An O atom (neighbours Ga at 1.82 Å (which has 5 O), Ga at 1.92 Å (4 O), Zn at 1.97 Å (4 O); 2.48 Å from the defect) at interstitial H (charge -1; as H on metal; nearest metals Ga at 1.6 Å, In at 2.0 Å, Ga at 2.9 Å, Ga at 3.1 Å and Ga at 3.1 Å) in low-density amorphous InGaZnO4 (5.24 g/cm³) was studied in r2SCAN (remark: not checked against measurements; a learned potential made the glass; usually not the lowest form at this charge; without the cell's charged background, about 0.2 eV higher per unit of positive charge; with the core hole its sign may differ), where its ΔEB(O 1s, initial state) with respect to the pristine-film O average equals -0.29 eV and its initial-state O 1s core-level binding energy shift relative to the same atom in the defect-free structure equals -0.53 eV.